With LDA, we obtain for a 5-layer stack of WS2 in AbA BcB AbA BcB CbC stacking (stacking sequence read from the bottom up, capital letters denote anions) (remark: not checked against measurements) an atom-averaged electrostatic potential of layer 2 minus that of layer 1 (counting from the bottom) of -65.6 mV, an atom-averaged electrostatic potential of layer 3 minus that of layer 2 (counting from the bottom) of 76.9 mV, an atom-averaged electrostatic potential of layer 4 minus that of layer 3 (counting from the bottom) of -78.4 mV and an atom-averaged electrostatic potential of layer 5 minus that of layer 4 (counting from the bottom) of -12.9 mV.

Calculations on a 5-layer stack of MoS2 in AbA BcB CbC AcA CaC stacking (stacking sequence read from the bottom up, capital letters denote anions) with rev-vdW-DF2 (remark: not checked against measurements) yield an atom-averaged electrostatic potential of layer 2 minus that of layer 1 (counting from the bottom) of -53.1 mV, an atom-averaged electrostatic potential of layer 3 minus that of layer 2 (counting from the bottom) of 0.0 mV, an atom-averaged electrostatic potential of layer 4 minus that of layer 3 (counting from the bottom) of 61.8 mV and an atom-averaged electrostatic potential of layer 5 minus that of layer 4 (counting from the bottom) of -9.0 mV.

With optB86b-vdW, we obtain for a 5-layer stack of H-MoTe2 in AbA BcB CaC AbA BcB stacking (stacking sequence read from the bottom up, capital letters denote anions) (remark: not checked against measurements) an atom-averaged electrostatic potential of layer 2 minus that of layer 1 (counting from the bottom) of -46.8 mV, an atom-averaged electrostatic potential of layer 3 minus that of layer 2 (counting from the bottom) of -57.4 mV, an atom-averaged electrostatic potential of layer 4 minus that of layer 3 (counting from the bottom) of -57.4 mV and an atom-averaged electrostatic potential of layer 5 minus that of layer 4 (counting from the bottom) of -63.9 mV.

Calculations on a 4-layer stack of WSe2 in AbA BaB AbA BaB stacking (sites lettered from the bottom, anions in capitals) with r2SCAN+rVV10 (remark: not checked against measurements) yield an atom-averaged electrostatic potential of layer 2 minus that of layer 1 (counting from the bottom) of 7.3 mV, a charge transfer (CT) in electrons from lower layer 1 to upper layer 2 of -0.09 ×10¹² cm⁻², an atom-averaged electrostatic potential of layer 3 minus that of layer 2 (counting from the bottom) of 0.0 mV, a charge transfer (CT) in electrons from lower layer 2 to upper layer 3 of 0.00 ×10¹² cm⁻², an atom-averaged electrostatic potential of layer 4 minus that of layer 3 (counting from the bottom) of -7.3 mV and a charge transfer (CT) in electrons from lower layer 3 to upper layer 4 of 0.09 ×10¹² cm⁻².

With LDA, we obtain for a 5-layer stack of MoSe2 in AbA BcB AbA BcB AbA stacking (sites lettered from the bottom, anions in capitals) (remark: not checked against measurements) an atom-averaged electrostatic potential of layer 2 minus that of layer 1 (counting from the bottom) of -49.9 mV, an atom-averaged electrostatic potential of layer 3 minus that of layer 2 (counting from the bottom) of 61.4 mV, an atom-averaged electrostatic potential of layer 4 minus that of layer 3 (counting from the bottom) of -61.4 mV and an atom-averaged electrostatic potential of layer 5 minus that of layer 4 (counting from the bottom) of 49.9 mV.

With r2SCAN+rVV10, we obtain for a 4-layer stack of BN in Ab Bc Ab Ba stacking (stacking sequence read from the bottom up, capital letters denote anions) (remark: not checked against measurements) an atom-averaged electrostatic potential of layer 2 minus that of layer 1 (counting from the bottom) of 138.5 mV, a charge transfer (CT) in electrons from lower layer 1 to upper layer 2 of -3.29 ×10¹² cm⁻², an atom-averaged electrostatic potential of layer 3 minus that of layer 2 (counting from the bottom) of -116.5 mV, a charge transfer (CT) in electrons from lower layer 2 to upper layer 3 of 3.22 ×10¹² cm⁻², an atom-averaged electrostatic potential of layer 4 minus that of layer 3 (counting from the bottom) of -26.7 mV and a charge transfer (CT) in electrons from lower layer 3 to upper layer 4 of 0.14 ×10¹² cm⁻².

With rev-vdW-DF2, we obtain for a 5-layer stack of GaSe in AbbA BccB AbbA BccB AbbA stacking (sites lettered from the bottom, anions in capitals) (remark: not checked against measurements) an atom-averaged electrostatic potential of layer 2 minus that of layer 1 (counting from the bottom) of -13.2 mV, an atom-averaged electrostatic potential of layer 3 minus that of layer 2 (counting from the bottom) of 27.6 mV, an atom-averaged electrostatic potential of layer 4 minus that of layer 3 (counting from the bottom) of -27.6 mV and an atom-averaged electrostatic potential of layer 5 minus that of layer 4 (counting from the bottom) of 13.2 mV.

With HSE06 on r2SCAN+rVV10 geometries, we obtain for a 3-layer stack of MoSi2N4 in AbBcBbA CaAbAaC AbBcBbA stacking (stacking sequence read from the bottom up, capital letters denote anions) (remark: not checked against measurements) an atom-averaged electrostatic potential of layer 2 minus that of layer 1 (counting from the bottom) of -118.3 mV and an atom-averaged electrostatic potential of layer 3 minus that of layer 2 (counting from the bottom) of 118.3 mV.